1. clean W(110), surface W atom (bonded to H and 10 W; level with the adsorbate-free surface's top heavy atom; one of 2 alike) beside reacted SiH4 (split into SiH3 (on W) and H (on W)), coverage = 0.88/nm2: r2SCAN ΔSCF on r2SCAN+rVV10 geometries (remark: its lab check passed, but had no case like this; other products may be lower) W 4f7/2 core-level binding energy (CLBE, Fermi-level reference, aligned to one measured peak) 31.19 eV, W 4f7/2 CLS relative to the substrate component -0.20 eV, initial-state W 4f7/2 chemical shift referenced to the substrate signal -0.10 eV, ΔBE_final(W 4f7/2) vs. substrate peak -0.10 eV